First-principles data

## Pd3Pt2Ag3 (Immm)
DFT-r2SCAN results
electric field gradient Vzz at Pt: -5.22 ×10²¹ V/m²
η of the EFG at Pt: 0.65

## Ba8IrAg2 (C2/m)
r²SCAN+rVV10 results
electric field gradient Vzz at Ir: -4.65 ×10²¹ V/m²
η of the EFG at Ir: 0.61
modulus of the iridium nuclear quadrupole coupling e²Qq/h: 91.8 MHz
highest ν_NQR(Ir): 48.7 MHz